Crystal, Case, Functional, Remark, Transition-state Bader charge of the reacting O atom [e], Transition-state Bader charge of the reacting Si atom [e]
methylated a-SiO2 (SiOCH model) with 2.8 Si-CH3 and 1.4 OH per nm², "reaction O-H* + SiH3(NiPr2) → O-SiH2(NiPr2)* + H2 (SiH3(NiPr2) = (diisopropylamino)silane), 1.45 nm² of surface per supercell", r²SCAN+rVV10, one patch of a glass that a learned potential made; the slab may have a lower form, -1.55, 2.98